First-principles data

| Formula | Space group | lab value | Functional | Remark | Magnetization M [μB per atom] |
|---|---|---|---|---|---|
| Li2Rh3 | Pnma | - | r2SCAN+rVV10 | the magnetic order is undecided | 0.36 |
| Hf2Mn4Si3 | Amm2 | - | r2SCAN | the magnetic order is undecided | 1.23 |
| lanthanum copper sulfide LaCu5S4 | P2/m, monoclinic | - | PBE | - | 0.00 |
| gold indium telluride AuInTe2 | Ibam, orthorhombic | - | PBEsol | - | 0.00 |
| B2 SrCd | - | - | r2SCAN | - | 0.00 |
| KH3PO4Cl | P3, trigonal | - | r2SCAN | - | 0.00 |
| sodium thallium oxide NaTlO2 | R-3m, rhombohedral | - | r2SCAN | - | 0.00 |
| CeRu3Ge2 | P6/mmm | - | PBE | - | 0.00 |
| BaAlPa2N5 | Immm | - | r2SCAN | - | 0.00 |
| zircon-type HoCrO4 | - | - | PBE | 4f moments left out | 0.17 |
| lithium rhodium telluride LiRhTe4 | P21/c, monoclinic | - | r2SCAN | - | 0.00 |
| SrCO3 | Pnma, orthorhombic | - | PBE | - | 0.00 |
| LiBH4 | I-42m, tetragonal | - | r2SCAN | - | 0.00 |
| KB2C | I4/mmm, tetragonal | - | r2SCAN | - | 0.00 |
| mercury iron oxide HgFeO2 | P21/c, monoclinic | - | r2SCAN+U | - | 0.00 |
| FeNiP | P-62m | - | r2SCAN | - | 0.00 |
| Ba2SrSi3O9 | P63/m | - | r2SCAN | - | 0.00 |
| Zr2BI2 | P-3m1 | - | r2SCAN+rVV10 | - | 0.00 |
| MgB2C2 | Pnma | - | r2SCAN | - | 0.00 |
| cesium tin chloride CsSnCl3 | P21/c, monoclinic | - | PBE | - | 0.00 |
| intermetallic Fe4Rh | R-3m, rhombohedral | Fe0.8Rh0.2 (alloy): saturation moment per atom 2.42 μB | r2SCAN | - | 2.45 |
| NaInSi2O6 clinopyroxene | - | - | PBE | - | 0.00 |
| NaMgAs | P4/nmm | - | r2SCAN+rVV10 | - | 0.00 |
| Sr2H3Cl | P-3m1 | - | r2SCANh | - | 0.00 |
| Zr3Si6C6N4 | P-3m1 | - | PBE | - | 0.00 |
| barium lead fluoride BaPbF6 | R-3m, rhombohedral | - | r2SCAN | - | 0.00 |
| tungsten iron aluminum silicide WFe4Al2Si | P4/mmm, tetragonal | - | r2SCAN | - | 0.00 |
| K3As | P63/mmc | - | r2SCAN | - | 0.00 |
| LaBe2H7 | Pc | - | r2SCAN | - | 0.00 |
| intermetallic PtAgPb | Cmcm, orthorhombic | - | r2SCAN | - | 0.00 |
| CoP2 | P21/c | - | PBE | - | 0.00 |
| Ba3Si6O12N2 | P-3, trigonal | - | r2SCAN+rVV10 | - | 0.00 |